the reaction CHCHCH* → C2H2* + CH* on Si-terminated PtSi(011) (axes b < a < c); harmonic transition-state theory on RPBE//rev-vdW-DF2 (remark: the surface itself rearranges); log10 of the rate constant of the forward reaction in s⁻¹ at 200 °C: -13.4; log10 of the rate constant of the forward reaction in s⁻¹ at 300 °C: -8.7; log10 of the rate constant of the forward reaction in s⁻¹ at 400 °C: -5.4; log10(k_rev/s⁻¹) at 300 °C, per site at unit coverages: 2.1
thin melt-and-quench WO3 overlayer on the (110) surface of bcc W, layer of 42 atoms per nm², mean of 2 samples, 114 Å² surface cell; LAK + Boltzmann transport (remark: the same calculation in r2SCAN missed its lab check; a learned potential made the layer); non-specularity 1 − p of electron scattering (0 if specular): 0.682; resistivity size-effect coefficient per surface, Δρ × t, thick-film limit, average over current directions: 11.13 μΩ cm nm; (ρ − ρ_bulk)·d per surface of a thick film, current parallel to [001]: 15.31 μΩ cm nm; (ρ − ρ_bulk)·d per surface of a thick film, current parallel to [1-10]: 6.93 μΩ cm nm
AlN(0001), with NH2 on three in four of the top Al atoms and NH3 on the rest, carrying the product of N-H* + MoO2Cl2 → N-MoO2Cl* + HCl, reaction MoO2Cl* + H2 → MoHOCl(OH)*, 1.00 nm² cell; r2SCAN+rVV10 (remark: the polar slab has an unscreened field; the precursor's own reaction is doubtful; the reference surface relaxed to a lower form); d_TS(H–O) of the bond formed in the reaction: 1.23 Å; d_TS(Mo–H) of the bond formed in the reaction: 1.97 Å; H-H distance at the transition state, for a bond that the reaction breaks: 1.05 Å; lower bound on the imaginary frequency of the transition state: 1399 cm-1
isolated Ti⁰–Rh⁰ atom pair, lowest electronic state found, head-on collision, by centre-of-mass energy; scalar-relativistic LDA (remark: not checked against measurements); r_min(E = 1 eV): 1.455 Å; r_min(E = 3 eV): 1.422 Å; r_min(E = 10 eV): 1.338 Å; r_min(E = 30 eV): 1.201 Å; r_min(E = 100 eV): 0.996 Å; r_min(E = 300 eV): 0.796 Å